Calculated properties

Compound & Space group & Method & Formation enthalpy [eV per atom] \\
\hline
LaCo & R-3m & r2SCAN+rVV10 & 0.00 \\